At the r2SCAN level, Y8AgGe5 (space group I-4) shows an Y-4d N(E_F) per eV per Y atom of 0.70, an Ag-4d N(E_F) per eV per Ag atom of 0.028, a Ge-4s N(E_F) per eV per Ge atom of 0.010 and a Ge-4p N(E_F) per eV per Ge atom of 0.11.
According to r2SCAN, La2FeAl4Ge2 (space group I4/mmm) has a La-5d N(E_F) per eV per La atom of 0.41, a La-4f N(E_F) per eV per La atom of 0.060, a Fe-3d N(E_F) per eV per Fe atom of 0.66, an Al-3p N(E_F) per eV per Al atom of 0.080, a Ge-4s N(E_F) per eV per Ge atom of 0.014 and a Ge-4p N(E_F) per eV per Ge atom of 0.17.
At the r2SCAN level, Ti2FeIr2CuAl2 (space group P-4m2) shows a Ti-3d N(E_F) per eV per Ti atom of 0.51, a Fe-3d N(E_F) per eV per Fe atom of 0.88, an Ir-5d N(E_F) per eV per Ir atom of 0.36, a Cu-3d N(E_F) per eV per Cu atom of 0.18 and an Al-3p N(E_F) per eV per Al atom of 0.28.
According to r2SCAN, Au3InGaSb (space group P2_1/m) has an Au-5d N(E_F) per eV per Au atom of 0.097, an In-5s N(E_F) per eV per In atom of 0.10, an In-5p N(E_F) per eV per In atom of 0.37, a Ga-4s N(E_F) per eV per Ga atom of 0.16, a Ga-4p N(E_F) per eV per Ga atom of 0.31 and a Sb-5s N(E_F) per eV per Sb atom of 0.054.
At the r2SCAN level, Ni4Pd4Cu5 (space group I4/m) shows a Ni-3d N(E_F) per eV per Ni atom of 1.31, a Pd-4d N(E_F) per eV per Pd atom of 0.42 and a Cu-3d N(E_F) per eV per Cu atom of 0.16.
According to r2SCAN, YIrSn (space group Pnma) has an Y-4d N(E_F) per eV per Y atom of 0.45, an Ir-5d N(E_F) per eV per Ir atom of 0.39, a Sn-5s N(E_F) per eV per Sn atom of 0.033 and a Sn-5p N(E_F) per eV per Sn atom of 0.39.
At the r2SCAN level, TiPt5Zn4 (space group P4/mmm) shows a Ti-3d N(E_F) per eV per Ti atom of 1.10, a Pt-5d N(E_F) per eV per Pt atom of 0.23 and a Zn-3d N(E_F) per eV per Zn atom of 0.009.
At the r2SCAN level, NiZn2 (space group Cmcm) shows a Ni-3d N(E_F) per eV per Ni atom of 0.48 and a Zn-3d N(E_F) per eV per Zn atom of 0.007.
According to r2SCAN, Ti9InAl2 (space group P4/mmm) has a Ti-3d N(E_F) per eV per Ti atom of 1.04, an In-5s N(E_F) per eV per In atom of 0.008, an In-5p N(E_F) per eV per In atom of 0.18 and an Al-3p N(E_F) per eV per Al atom of 0.16.
According to r2SCAN, Ti4NiRh3 (space group P4/mmm) has a Ti-3d N(E_F) per eV per Ti atom of 1.54, a Ni-3d N(E_F) per eV per Ni atom of 0.79 and a Rh-4d N(E_F) per eV per Rh atom of 0.51.
According to r2SCAN, CoPt2Cu (space group R-3m) has a Co-3d N(E_F) per eV per Co atom of 1.41, a Pt-5d N(E_F) per eV per Pt atom of 0.53 and a Cu-3d N(E_F) per eV per Cu atom of 0.12.
According to r2SCAN, ordered YTiGe0.5Si0.5 (space group P4mm) has an Y-4d N(E_F) per eV per Y atom of 0.34, a Ti-3d N(E_F) per eV per Ti atom of 0.44, a Ge-4s N(E_F) per eV per Ge atom of 0.003, a Ge-4p N(E_F) per eV per Ge atom of 0.054 and a Si-3p N(E_F) per eV per Si atom of 0.059.
At the r2SCAN level, Ca2Co3Ge5 (space group C2/c) shows a Ca-3d N(E_F) per eV per Ca atom of 0.19, a Co-3d N(E_F) per eV per Co atom of 0.56, a Ge-4s N(E_F) per eV per Ge atom of 0.026 and a Ge-4p N(E_F) per eV per Ge atom of 0.20.
At the r2SCAN level, Ca2Au5Zn5 (space group Pmmm) shows a Ca-3d N(E_F) per eV per Ca atom of 0.45, an Au-5d N(E_F) per eV per Au atom of 0.065 and a Zn-3d N(E_F) per eV per Zn atom of 0.007.
According to r2SCAN, ZrTiSnC (space group P-3m1) has a Zr-4d N(E_F) per eV per Zr atom of 0.61, a Ti-3d N(E_F) per eV per Ti atom of 0.68, a Sn-5s N(E_F) per eV per Sn atom of 0.019, a Sn-5p N(E_F) per eV per Sn atom of 0.20 and a C-2p N(E_F) per eV per C atom of 0.049.
At the r2SCAN level, La8GaSn2 (space group C2/m) shows a La-5d N(E_F) per eV per La atom of 1.07, a La-4f N(E_F) per eV per La atom of 0.11, a Ga-4s N(E_F) per eV per Ga atom of 0.019, a Ga-4p N(E_F) per eV per Ga atom of 0.27, a Sn-5s N(E_F) per eV per Sn atom of 0.021 and a Sn-5p N(E_F) per eV per Sn atom of 0.17.